Computed values

With PBEsol, we obtain for Rb2ZrF6 (P-3m1) (remark: the highest polar mode's) a zone-center TO phonon frequency of 492 cm^-1.
With RPBE, we obtain for β-SiC a zone-center TO phonon frequency of 766 cm^-1. When it is measured, the zone-centre TO phonon is 796 cm⁻¹ (cubic).
With HSE06, we obtain for tetragonal BiOI (P4/nmm) (remark: the highest polar mode's) a zone-center TO phonon frequency of 471 cm^-1.
Calculations on 1T-ZrS<sub>2</sub> with r2SCAN (remark: the highest polar mode's) yield a zone-center TO phonon frequency of 327 cm^-1.
With PBE+U, we obtain for wolframite NiWO<sub>4</sub> (remark: the highest polar mode's) a zone-center TO phonon frequency of 826 cm^-1.
Calculations on α-MoO<sub>3</sub> (Pnma) with PBE0 (remark: it relaxed far from the starting structure; the highest polar mode's) yield a zone-center TO phonon frequency of 1104 cm^-1.
Calculations on cubic Cs<sub>2</sub>NaFeCl<sub>6</sub> with PBE (remark: the highest polar mode's) yield a zone-center TO phonon frequency of 219 cm^-1.
With PBEsol, we obtain for cubic EuF<sub>2</sub> a zone-center TO phonon frequency of 175 cm^-1. In experiments on EuF2 (Fm-3m), the zone-centre TO phonon is 194 cm⁻¹ (fluorite, infrared-active F1u mode).